First-principles data

Formula  Symmetry  Case  Method  Lattice constant a [Å]  Mean distance from the doped site to its 6 nearest neighbours [Å]  Change in volume per atom [%]
Sc$_{3}$BSn  Pm$\bar{3}$m  point defect $\mathrm{C_{B}}$, x_C = 25%  r2SCAN  4.615  2.282  -2.012